LDA gives K2MgCl2I2 (I4/mmm) (at 2 GPa) a photon energy at which the absorption coefficient reaches 10 μm⁻¹ of 5.080 eV, a R at 589 nm of 11.84 %, an index of refraction n for 589 nm light of 2.049, a k at 589 nm of 0.000, an index of refraction n for 193 nm light of 2.675 and a k at 193 nm of 1.655. HSE06 predicts that LiNb13O33 (C2/m) has a unit-cell parameter a of 22.39 angstrom, a b of 3.796 angstrom, a lattice parameter c of 15.41 angstrom, a calculated density of 4.424 g/cm3, an average nearest-neighbor distance of 1.866 angstrom and a conventional unit-cell parameter β of 91.80 deg. PET-MAD-S 1.6 (machine-learned potential) gives La2Rh2PdSi3 (Amm2) a shear modulus (VRH average) of 51.22 GPa, a Hill-averaged Young's modulus of 132.7 GPa, a VRH Poisson's ratio of 0.295, a longitudinal sound velocity vl (polycrystalline) of 4.899 km/s, a polycrystalline shear wave velocity of 2.642 km/s and a θD from elastic constants of 328.6 K. r2SCAN gives Ag2ZnAl2S5 (Cm) an average Al-site bond length (4 nearest neighbors) of 2.269 angstrom. HSE06+D3(BJ) gives MgTe (P-3m1) a computed band gap Eg of 2.44 eV. Measurements on MgTe (phase not stated) find a band gap of 3.5 eV (approximate). MS0 gives K2NaZnF6 (I4/m) a ΔHf of -2.43 eV per atom. HSE06 predicts that Pt4Cd3Al (I4/mmm) (on the lattice of Pt4Zn3Al) has an elastic tensor component C33 of 412.9 GPa, an elastic tensor component C44 of 138.9 GPa, a VRH Poisson's ratio of 0.354, a longitudinal sound velocity vl (polycrystalline) of 5.262 km/s, a polycrystalline shear wave velocity of 2.500 km/s and a θD from elastic constants of 345.3 K. PBEsol+DMFT gives Mn3B4 (Immm) (-0.8% biaxial strain in the (100) plane) a largest lasting magnetic moment of any d shell in the paramagnetic regime of 1.198 μB, an instantaneous d-shell moment (maximum over sites) of 2.180 μB and a mass enhancement m*/m of 3.024. PET-OMAD-S (machine-learned potential) gives Sr3Ag2Zn2Sb4 (P-3m1) (remark: without LO-TO splitting) a highest-frequency Γ mode without LO–TO splitting of 178 cm^-1. r2SCAN predicts that Ta2O5 (C2/m) (remark: doubtful: it relaxed to a cell whose proportions differ from the given one's by over 8%) has an average electron effective mass of 0.76 mₑ. HLE17 predicts that SrCaZnP2 (Cmc2_1) has an average electron effective mass of 0.39 mₑ. PET-OMAD-S (machine-learned potential) gives HfZrAg8 (C2/m) (+3.6% uniaxial strain along [100]) a volume per atom of 17.7 A^3/atom.